amorphous InGaZnO4 surface with an OH density of 6.9 nm⁻², reaction O-H* + Ru(EtCp)2 → O-Ru(EtCp)* + EtCpH (Ru(EtCp)2 = bis(ethylcyclopentadienyl)ruthenium) at a full inhibitor layer of butanethiol (bound by BuSH + OH* → C4H9S* + H2O; 5.2 per nm²), less one molecule per cell,, 1.16 nm² slab cell, gas phase at 10 Pa
functional: transition-state theory on r2SCAN+rVV10
remark: not checked against measurements; a higher saddle may lie on the way; a lower path may exist; a spectator ligand has slipped on or left its metal; one patch of a glass that a learned potential made; the reference layer relaxed to a lower form; the slab has a lower form; with estimated vibrations
log10 of the net rate per site in s⁻¹, ignoring competing reactions (150 °C): -44.3
log10 of the net rate per site in s⁻¹, ignoring competing reactions (250 °C): -36.1
log10 of the net rate per site in s⁻¹, ignoring competing reactions (350 °C): -30.6